compound & space group & case & functional & density of states within about 0.2 eV of the Fermi energy [states/eV per atom] \\
\hline
AlNiRuNb (110) surface & F-43m & 10.7 Å film & PBEsol & 0.884 \\